InGaSeTe (P3m1), under biaxial strain of -1% in the (0001) plane | rVV10 | lowest optical phonon frequency at Γ (imaginary shown as negative) 15.80 cm-1
ordered Na₁.₅Li₀.₅Se (P4̄m2) | SevenNet-l3i5+D3(BJ) (machine-learned potential) | cell volume per atom 23.3 Å^3/atom
AlGe2Sb (I-42d), +0.8% biaxial strain in the (001) plane | CHGNet 0.3.0 (machine-learned potential) (remark: doubtful: it relaxed to a cell whose proportions differ from the given one's by over 8%; without LO-TO splitting) | highest optical phonon frequency at Γ 307 cm-1
1T-SnSSe, +1% uniaxial deformation along [112̄0] | r²SCAN+D3(BJ) | elastic strain energy 0.801 meV per atom | uniaxial stress (tension positive) 1.064 GPa
Ag₂CuAsSe₄ (I4̄) | PET-MAD-S 1.6 (machine-learned potential) | bulk modulus B 54 GPa
AsOBr (P4/nmm), on the lattice of SbOBr | OFR2 | computed band gap 0.91 eV
TiMo₂S₅Se (P3m1) | DFT-r2SCAN (remark: doubtful: it includes the strain energy of another functional's geometry) | E_f -1.06 eV atom⁻¹
Pt4AlGa3Ge4 (P-43m), +1% uniaxial strain along [001] | DFT-r2SCAN | lowest optical phonon frequency at Γ (imaginary shown as negative) 81.94 cm-1
MgZnCdSeTe₂ (C2) | DFT-r2SCAN | computed band gap 1.65 eV
LuScAs₂O₈ (I4̄m2), under +4.5% shear between [001] and [100] | DFT-r2SCAN | static dielectric constant 11.7
K₂TeBr₄I₂ (I4/m) | HISS | cell volume per atom 37.9 Å^3/atom
BaAu₂GaIn (F222) | r²SCAN+SOC | density of states N(E) averaged over approximately EF ± 0.4 eV 0.517 states/eV per atom
Ba₂LaPdO₆ (Fm3̄m) | MACE-MPA-0 (machine-learned potential) | bulk modulus B 101 GPa
CuZr₂As₃ (P4̄m2) | N12 | elastic modulus C33 200.8 GPa | elastic modulus C44 36.02 GPa | νH 0.306 | isotropic aggregate VP 5.186 km s⁻¹ | aggregate shear-wave velocity VS 2.744 km s⁻¹ | Debye characteristic temperature from elastic data 351.8 K
BeO (F4̄3m), pressurized to 4 GPa | DFT-PBEsol (remark: without LO-TO splitting) | highest optical phonon frequency at Γ 745 cm-1 [expt.: BeO (bromellite, P63mc) at ambient pressure: highest zone-centre phonon 1097 cm⁻¹ (Raman)]
MgYPd₂ (Fm3̄m) | DFT-r2SCAN | elastic modulus C44 24.69 GPa | νH 0.387 | isotropic aggregate VP 4.231 km s⁻¹ | aggregate shear-wave velocity VS 1.819 km s⁻¹ | Debye characteristic temperature from elastic data 229.5 K